We ran DD-PBE0 on HSE06 geometries on the hafnium–yttrium complex (HfAl–YAl) in wurtzite AlN (charge -1, spin 1, about Cs symmetry) and found that its net unpaired spin on all aluminum atoms combined is 0.45 electrons, its net unpaired spin on all hafnium atoms combined is 0.65 electrons, its net unpaired spin on all nitrogen atoms combined is 0.54 electrons and its net unpaired spin on all yttrium atoms combined is 0.36 electrons.
When polar orthorhombic ZrO₂ (space group Pca2_1) with 3.12% of the cations replaced by V and 1.56% of the anions replaced by N (stress-free, one quasi-random Zr31VO63N cell, uniform polarization reversal with oxygen crossing the cation planes, through Pbcm) is calculated with HSE06 on r2SCAN+rVV10 geometries, the calculated band gap (at the transition state) is 3.79 eV.
When Si–Si bond cleavage by water in the Si cluster model Si(OH)₃-SiH₂SiH₃ in the aqueous phase (3 further explicit waters, in pure water, associative path) is calculated with ωB97M-V/SMD//B3LYP-D4 (remark: this method missed its lab check), the electronic energy of the product complex relative to the isolated reactants is -137.6 kJ/mol.
When an O atom (bonded to 1 In, 2 Ga and 1 Zn at 1.95 to 2.18 Å) in amorphous In-Ga-Zn oxide (In:Ga:Zn = 3:2:1) (defect-free, quenched sample 3) is calculated with r2SCAN with semicore states (remark: such values missed their lab check; a learned potential made the glass), the NQCC C_Q for ¹⁷O is -3.23 MHz.